Computed values

GGA-PBE gives trigonal SnPb5Si2 (tin lead silicide) [P3m1] (at 6 GPa) a mean atomic volume of 32 Å3/atom.
LAK predicts that rhombohedral Hf3Zr3AlGe (hafnium zirconium aluminum germanide) [R-3] (on the lattice of Hf3Zr3AlSn) has a DOS near E_F (about ±0.4 eV) of 1.063 states/eV per atom.
HSE06@PBE predicts that tetragonal GeHf2O8Si [I-4] has a calculated electronic band gap of 6.6 eV.
rSCAN gives cubic Fe4N (iron nitride) [Pm-3m] (+0.5% uniaxial strain along [001]) a DOS near E_F (about ±0.2 eV) of 0.585 states/eV per atom, a spin polarisation of the electronic states near the Fermi level of -69.08 % and a largest single-site spin moment (m_max) of 3.044 μB. Experiment gives unstrained Fe4N (perovskite type, Pm-3m) an ordered moment of 3 μB (for Fe, Fe(e) site).
MACE-MPA-0 (machine-learned potential) gives tetragonal BaSrMn2O6 (barium strontium manganese oxide) [P4/mmm] (remark: not the ground state) a lowest optical-branch frequency at the BZ center (negative for an imaginary mode) of -118.7 cm⁻¹.
r2SCAN+rVV10 gives trigonal Ge2Sc2Se5 [P-3m1] an enthalpy of formation of -1.1 eV atom⁻¹.
PBE+D3(BJ) gives tetragonal CuBiTe2 (copper bismuth telluride) [P-4m2] (remark: doubtful) a unit-cell parameter c of 5.176 Å.
GGA-PBEsol gives a sheet of ordered MoS1.5Se0.5 (remark: doubtful) an E_vac − E_VBM of 6.0 eV.